1. Hg2Mg4Se3Te3 [P3m1], neutral Mg-on-Hg antisite (next to 4 Te), 48-atom cell, from the pure elements: DFT (r2SCAN) defect formation energy -1.82 eV
2. wolframite-type ScNbO<sub>4</sub>, neutral native Sc interstitial, 24-atom cell, from the pure elements: PET-OMat-S (machine-learned potential) defect formation energy -0.38 eV
3. Ge<sub>2</sub>Si [#74], neutral Si-on-Ge antisite defect (next to 2 Ge and 2 Si), 30-atom cell, Ge-rich: DFT-PBEsol defect formation energy -0.03 eV
4. GaAlBAs<sub>3</sub> [#156], neutral Al-on-Ga antisite defect, 24-atom cell, from the pure elements: DFT (r2SCAN) defect formation energy -0.29 eV
5. Al<sub>5</sub>P<sub>4</sub>As [#160], neutral missing Al atom (site 3 of 5), 30-atom cell, from the pure elements: DFT (LDA) (remark: doubtful: it includes the strain energy of another functional's geometry) defect formation energy 5.21 eV
6. YSc<sub>2</sub>InN<sub>4</sub> [#119], neutral Y-on-In antisite defect, 32-atom cell, from the pure elements: DFT-PBEsol defect formation energy -4.11 eV
7. InGaPAs [#25], neutral missing As atom, 32-atom cell, from the pure elements: DFT (LDA) (remark: doubtful: it includes the strain energy of another functional's geometry) defect formation energy 2.75 eV
8. CdInAlO<sub>4</sub> [#160], neutral missing In atom, 28-atom cell, from the pure elements: DFT (LDA) (remark: doubtful: it includes the strain energy of another functional's geometry) defect formation energy 8.95 eV
9. 2H-GaS, neutral S-on-Ga antisite defect, 32-atom cell, S-rich: r2SCAN+rVV10 (remark: doubtful: it includes the strain energy of another functional's geometry) defect formation energy 1.17 eV
10. WMoSe<sub>3</sub>Te [#156], neutral missing Se atom (site 5 of 6), 36-atom cell, from the pure elements: SCAN (remark: doubtful: it includes the strain energy of another functional's geometry) defect formation energy 3.37 eV
11. Nb<sub>2</sub>CP MAX phase, neutral P-on-C antisite defect, 32-atom cell, from the pure elements: SCAN (remark: doubtful: it includes the strain energy of another functional's geometry) defect formation energy 0.96 eV
12. Pb<sub>2</sub>ZrTiO<sub>6</sub> [#25], neutral missing O atom (next to 2 Zr), 30-atom cell, from the pure elements: DFT-PBEsol defect formation energy 5.19 eV
13. CsAlMo2O8 [P-3m1], neutral Mo vacancy, 36-atom cell, from the pure elements: DFT-PBEsol defect formation energy 16.74 eV
14. WMoCuAl<sub>5</sub> [#123], neutral Cu-on-W antisite defect, 32-atom cell, from the pure elements: optB88-vdW (remark: doubtful: it includes the strain energy of another functional's geometry) defect formation energy 0.58 eV
15. SnSi3Ge4 [Pmm2], neutral Sn-on-Ge antisite (next to 4 Si), 32-atom cell, from the pure elements: optB86b-vdW defect formation energy 0.29 eV
16. InGa<sub>2</sub>N<sub>3</sub> [#156], neutral missing N atom (site 2 of 6), 36-atom cell, from the pure elements: PET-OMat-S (machine-learned potential) defect formation energy 2.77 eV